First-principles data

amorphous Si0.7Ca0.3O1.7 on Si | r2SCAN with hybrid band edges (remark: a learned potential made the glass; this method failed its lab check) | conduction-band offset ΔEc (Si0.7Ca0.3O1.7 relative to Si) 2.419 eV | valence-band offset ΔEv (hole barrier) 4.687 eV
ScPd3 contact to InP (100) | r2SCAN with HSE06 band edges (remark: this method failed its lab check) | n-type Schottky barrier height 0.25 eV | p-type Schottky barrier height 1.08 eV
Sc2O3 (110) with a Ba (110) overlayer | r2SCAN+rVV10 with HSE06 band edges | n-type Schottky barrier height 1.03 eV
TaSi2 contact to Si (111), with Se segregated at the interface | r2SCAN with HSE06 band edges (remark: this method failed its lab check) | n-type Schottky barrier height 0.44 eV | p-type Schottky barrier height 0.68 eV